- TiN(111) terminated by a full O overlayer where the next N plane would sit, with one H per three O, (benzene)(1,3-cyclohexadiene)ruthenium adsorbed, cell footprint 0.93 nm²: r²SCAN+rVV10 (remark: not checked against measurements) adsorption energy for molecular (undissociated) adsorption, negative if favorable -0.96 eV
- bare Ru(0001), RuO4 adsorbed on a full inhibitor layer of butyltrihydroxysilane (bound by Si(nBu)(OH)3 → SiC4H11O3* + ½ H2; 5.1 per nm²), 1.57 nm² cell: optB88-vdW//r²SCAN+rVV10 (remark: not checked against measurements; the adsorbed precursor is ionized, so this holds only at about one per cell) adsorption energy for molecular (undissociated) adsorption, negative if favorable -0.94 eV
- α-cristobalite SiO2(101) with 4.9 single silanols per nm², bis(cyclopentadienyl)ruthenium adsorbed, 1.63 nm² cell: r²SCAN+rVV10 (remark: not checked against measurements) adsorption energy for molecular (undissociated) adsorption, negative if favorable -0.84 eV
- hydroxylated m-HfO₂(-111) (2.3 terminal OH/nm², 2.3 bridging OH/nm²), HfCl4 adsorbed on a full inhibitor layer of butanethiol (bound by BuSH + OH* → C4H9S* + H2O; 3.8 per nm²), cell footprint 1.31 nm²: r²SCAN+rVV10 (remark: not checked against measurements; it binds more strongly between the inhibitors) adsorption energy for molecular (undissociated) adsorption, negative if favorable -1.07 eV
- bare Ir(111) surface, bis(ethylcyclopentadienyl)ruthenium adsorbed on a full inhibitor layer of (dimethylamino)trimethylsilane (bound by SiMe3(NMe2) → SiC5H14N* + ½ H2; 1.9 per nm²), less one molecule per cell,, cell footprint 1.59 nm²: optB88-vdW//r²SCAN+rVV10 (remark: not checked against measurements) adsorption energy for molecular (undissociated) adsorption, negative if favorable -1.44 eV
- bare WC(0001), ending in W, MoO2Cl2 adsorbed, 0.88 nm² cell: RPBE//r²SCAN+rVV10 (remark: not checked against measurements; a bond of the adsorbed molecule is much longer than in the gas; a lower, reacted state exists; a structure isn't fully relaxed) adsorption energy for molecular (undissociated) adsorption, negative if favorable -2.22 eV
- bare Cu(111), HfCl4 adsorbed on a full inhibitor layer of butanoic acid (bound by nPrCOOH → C4H7O2* + ½ H2; 6.1 per nm²), less one molecule per cell,, 1.48 nm² cell: r²SCAN+rVV10 (remark: not checked against measurements; it binds more strongly between the inhibitors) adsorption energy for molecular (undissociated) adsorption, negative if favorable -0.35 eV
- bare Pt(111) surface, tetraisopropoxohafnium adsorbed, cell footprint 1.67 nm²: optB88-vdW//r²SCAN+rVV10 (remark: not checked against measurements; its electronic state is in doubt) adsorption energy for molecular (undissociated) adsorption, negative if favorable -2.58 eV